Simulation summary

When the reaction Ru(dmpd)2 → C14H21Ru* + H* (by C-H scission; Ru(dmpd)2 = bis(2,4-dimethylpentadienyl)ruthenium) on bare (111) face of platinum (1.07 nm² cell) is calculated with r2SCAN+rVV10 (remark: its electronic state is in doubt), the d<sub>TS</sub>(C–H) of the bond cleaved in the reaction is 1.52 angstrom, the minimum possible magnitude of the transition state's imaginary frequency is 765 1/cm and the zero-point energy correction to the transition-state energy relative to the separated reactants is -0.22 eV.
We ran r2SCAN+rVV10 on the reaction Hf(NMe2)4 → C8H23HfN4* + H* (by C-H scission; Hf(NMe2)4 = tetrakis(dimethylamido)hafnium) on bare (10-10) face of ruthenium (0.92 nm² cell) (remark: crowded by its periodic images; its electronic state is in doubt; r2SCAN+rVV10's magnetism here may be an artefact) and found that its d<sub>TS</sub>(C–H) of the bond cleaved in the reaction is 1.50 angstrom, its minimum possible magnitude of the transition state's imaginary frequency is 875 1/cm and its zero-point energy correction to the transition-state energy relative to the separated reactants is -0.05 eV.